Simulation summary

amorphous InGaZnO₄, O atom (bonded to 1 In, 1 Ga and 1 Zn; 2.77 Å from the defect) at an O vacancy holding one H (charge -1; as H on metal; the missing O was bonded to 2 Ga and 1 Zn; nearest metals Ga at 1.9 Å, Zn at 2.1 Å, Ga at 2.7 Å, Ga at 3.1 Å and Zn at 3.4 Å)
functional: HSE06 on r²SCAN geometries
remark: such values missed their lab check; a learned potential made the glass; it may ionize in a larger cell; metals trap two of the electrons, and in HSE06 such forms are almost never as stable as charge +1
C_Q (e²qQ/h) of ¹⁷O: 4.36 MHz

α-quartz SiO₂, Hᵢ-Al_{Si} associate, net charge 0 e
functional: DFT (r2SCAN)
Si Bader charge (mean of 2 atoms, 3.9 Å from defect centre): 3.23 e